| formula | symmetry | case | method | remark | result |
|---|---|---|---|---|---|
| monoclinic Sr2RhTaO6 | P21/c, monoclinic | - | r2SCAN+rVV10 | - | density 7.43 g/cm³; energy above competing phases -36 meV/atom; cohesive energy 6.32 eV/atom |
| c-BN with 10^18.5 cm⁻³ of Be incorporated during growth at 1600 °C and anion share 1 | - | - | Our DFT code (r2SCAN) | an upper limit | log10 of the compensating charge per cm³ 12 |
| magnesium-doped AlAs containing 40 mol% GaAs, with a dopant concentration of 10^18 cm⁻³, after growth in 10^−3 bar of hydrogen at 520 °C and anion share 0.8 followed by annealing at 350 °C | - | - | HSE (33% exact exchange) defect energies in mass action | - | log10 of the holes per cm³ 17.83; supersaturation 0.218 eV |
| rhombohedral Ba2Rh3Ga | R-3m, rhombohedral | (10-11)-oriented surface | r2SCAN | - | surface energy 0.62 J/m2 |
| orthorhombic CaPoO3 | Pnma, orthorhombic | - | r2SCAN | - | energy of formation -1.95 eV/atom |
| GaAs:Be ([Be] = 10^18.1 cm⁻³, growth temperature 675 °C, anion share 0.5) | - | - | VASP (PBEsol) | in holes, at the solubility limit | log10 of the doping limit per cm³ 20.57 |
| tetragonal AcPd2Si2 | I4/mmm, tetragonal | (103)-oriented surface | r2SCAN | - | surface energy 1.03 J/m2 |
| cubic Pd2CuSb | Fm-3m, cubic | (110)-oriented surface | PBE | - | surface energy 0.81 J/m2 |